Simulation summary

Calculations on a TiN(100) (Fm-3m)/BaF2(110) (Fm-3m) Schottky contact with r²SCAN+rVV10 with HSE06 band edges (remark: this method failed a lab check: a barrier's change between two metals on one substrate) yield a Schottky barrier Φn of 1.59 eV and a Schottky barrier Φp of 7.25 eV.